1. VPd2Au2 (space group I4/mmm): PBEsol incompressibility 193 GPa
2. Zr3Rh2AuAl3 (space group P-62m): PBEsol incompressibility 155 GPa
3. Nb3MoRu2 (space group Cmmm): PET-OMat-S (machine-learned potential) incompressibility 223 GPa
4. CdHg2Zn2Te5 (space group I-4m2): Stillinger-Weber (force field) incompressibility 46 GPa
5. Ti8FeCoRh2 (space group I4/mmm): SevenNet-0 (machine-learned potential) incompressibility 169 GPa
6. Sc3Ag3TeSe5 (space group P31m): PBEsol incompressibility 72 GPa
7. Ag2Rh2Pt5 (space group Imm2): PBEsol incompressibility 239 GPa
8. HfTiInAl (space group I4/mmm): PBEsol incompressibility 113 GPa
9. SrNiCu2Ga4 (space group R-3m): PBEsol incompressibility 78 GPa
10. Cs2KInBr4 (space group I4/mmm): PBEsol incompressibility 15 GPa
11. La2GaAlSi4 (space group Amm2): PET-MAD-S 1.6 (machine-learned potential) incompressibility 64 GPa
12. Cr5Fe3 (space group Cmmm): MEAM (force field) incompressibility 185 GPa
13. FeNi4Al (space group C2/m): PBEsol incompressibility 200 GPa
14. ZnAlPS (space group R3m): PET-MAD-S 1.6+D3(BJ) (machine-learned potential) incompressibility 79 GPa
15. CuHgInTe3 (space group Cm): PBEsol incompressibility 47 GPa
16. ScBiSe3 (space group Cm): SevenNet-0+D3(BJ) (machine-learned potential) incompressibility 31 GPa
17. Hf2InB2 (space group Cmmm): PET-MAD-S 1.6 (machine-learned potential) (remark: doubtful: it relaxed to a cell whose proportions differ from the given one's by over 8%) incompressibility 116 GPa
18. Li2RuSnO6 (space group Pnn2): PBEsol incompressibility 98 GPa
19. CoRh2SeS3 (space group R-3m): SevenNet-0 (machine-learned potential) incompressibility 98 GPa
20. MnAlSi (space group I4mm): rVV10 incompressibility 170 GPa
21. HfZrO (space group P3m1): PBEsol incompressibility 182 GPa
22. NbMoSn4 (space group I4/mcm): PBEsol incompressibility 118 GPa
23. Fe6Co4PtNi (space group P4mm): SevenNet-0 (machine-learned potential) (remark: doubtful: it relaxed to a cell whose proportions differ from the given one's by over 8%) incompressibility 110 GPa
24. PdFeCu3Ni2 (space group P1): MACE-MPA-0 (machine-learned potential) incompressibility 159 GPa
25. NbGaF6 (space group Fm-3m): PBEsol incompressibility 18 GPa
26. HfRu6Zn (space group P-6m2): r²SCAN incompressibility 246 GPa
27. MgRuNiAl (space group F-43m): PBEsol incompressibility 156 GPa
28. half-Heusler HfIrAs: PBEsol incompressibility 179 GPa
29. TaNb2MoAs4 (space group P1): r²SCAN incompressibility 181 GPa
30. Pd2AgSn (space group Fm-3m): HSE06 incompressibility 139 GPa
31. BaGa2Te4 (space group Cccm): r²SCAN incompressibility 23 GPa
32. CoAl5 (space group P-3m1): EAM (force field) incompressibility 76 GPa